Simulation summary

Formula	Symmetry	Theory	Bulk modulus B [GPa]
ordered Ba$_{0.5}$Sr$_{0.5}$CdZn	P$\bar{3}$m1	PET-OMAD-S (machine-learned potential)	33
YZn2SbO6	R3	PBEsol	144
Cu3C	R-3c	MACE-MPA-0 (machine-learned potential)	83
Pd$_2$Pt$_2$Co	I4mm	PBEsol	239
PtIr$_2$Ti$_3$	P4/mmm	HSE06	240
Zn$_5$Mg$_2$Se$_7$	R3m	PET-OMat-S (machine-learned potential)	52
AlW$_3$Ti$_4$	Pmmm	PBEsol	178
InGa2AlSb4	R3m	PBEsol	49
GaInAlBSb$_4$	Pm	PET-MAD-S 1.6 (machine-learned potential)	55
Sn$_2$Ir$_2$Zn	P$\bar{3}$m1	PBEsol	159
ordered Sc$_{0.8}$Ga$_{0.2}$N	I4/m	PBEsol	212
Cu$_2$Ag$_3$Zr$_3$	P$\bar{6}$2m	PET-OMAD-S (machine-learned potential)	111
BaNaP	P4/nmm	PET-OMat-S (machine-learned potential)	32
B$_5$PAsSb$_3$	R3m	SevenNet-0 (machine-learned potential)	127
TaMoGe2Si2	C2/m, No. 12	PBEsol	187
Sn$_4$AuPt	P4/mmm	PET-OMat-S (machine-learned potential)	69